[r2SCAN+rVV10] manganese aluminum silicide Mn2AlSi (space group P4/mmm): formation energy per atom = -0.23 eV per atom